Crystal & System & Theory & Remark & Isotropic ¹¹⁵In hyperfine coupling [MHz] & Principal ¹¹⁵In hyperfine value (smallest in size) [MHz] & Principal ¹¹⁵In hyperfine value (middle in size) [MHz] & Principal ¹¹⁵In hyperfine value (largest in size) [MHz] \\
\hline
amorphous InGaZnO4 (cooled at 3 K/ps) & In atom (neighbours O at 2.02, 2.03, 2.14, 2.26 and 2.61 Å; nearest metal Ga at 3.16 Å; 4.32 Å from the defect) at an O vacancy (charge +1; the missing O was bonded to 3 Ga; nearest metals Ga at 1.8 Å, Ga at 2.0 Å, Ga at 2.4 Å, Ga at 2.8 Å and Zn at 3.4 Å) & HSE06 on r²SCAN geometries & not checked against measurements; a learned potential made the glass; this method's Ga and In couplings were 30 to 70% too small in two measured radicals; the isotropic part lacks core polarization; this form is never the stable one in HSE06 & -24.0 & -22.8 & -24.0 & -25.1 \\